First-principles data

r2SCAN + SOC run on hafnium disulfide (#166) (remark: The undoped crystal's own electrons and holes change the coefficient by 10 μV/K or more up to 10¹⁸ per cm³ at 900 K, and the second set's often at heavier doping and lower temperature too. Those values hang on the gap, and on giving electrons and holes the same relaxation time. r2SCAN usually makes a gap too narrow. HSE06 gives these bands a gap of 1.80 eV) finished: intrinsic Seebeck coefficient along the a axis at 600 K = -745 μV/K, intrinsic Seebeck coefficient along the a axis at 900 K = -450 μV/K, thermoelectric power of the undoped crystal parallel to the c axis at 600 K = 850 μV/K, thermoelectric power of the undoped crystal parallel to the c axis at 900 K = 638 μV/K
HSE06 + SOC run on AgBiS2 (R-3m) finished: intrinsic thermopower at 600 K = 130 μV/K, intrinsic thermopower at 900 K = 148 μV/K